Calculated properties

r2SCAN gives Mg6ZnGa2 (Immm) a calculated band gap of 0.00 eV.